When a nearest-neighbor O_i–S_O pair in monoclinic HfO2 is calculated with HSE06 hybrid DFT (remark: S_O–O_i(0) has rearranged away from the named sites), the metastable donor level (+/0) above Ev is 2.33 eV, the metastable donor ionization energy (+/0) is 3.36 eV, the metastable acceptor ionization energy (0/-) is 3.73 eV and the metastable acceptor level (0/-) below Ec is 1.96 eV.
When N on O's site next to a vacancy of O in monoclinic ZrO2 in P21/c is calculated with r2SCAN meta-GGA, the metastable transition level (5+/4+) above Ev is 0.40 eV, the metastable transition level (4+/3+) above Ev is 0.75 eV, the metastable triple donor level (3+/2+) above Ev is 0.86 eV and the metastable double donor level (2+/+) above Ev is 0.47 eV.